Task: estimate the PBEsol result for rhombohedral AgAu₂Sn₄ [R3̄m] (remark: doubtful).
Answer: DOS near EF (about ±0.2 eV) 0.407 states/eV per atom

Task: estimate the HSE06 result for MnCr2PbSe6 [R3].
Answer: DOS near EF (about ±0.2 eV) 0.221 states/eV per atom, spin polarisation near the Fermi level 78.75 % and maximum spin magnetic moment on a single atom 4.124 μ_B